First-principles data

L21 VMn$_{2}$Al(1 1 0), 10.1 Å thick by DFT (PBEsol) (remark: doubtful) → workfunction 4.88 eV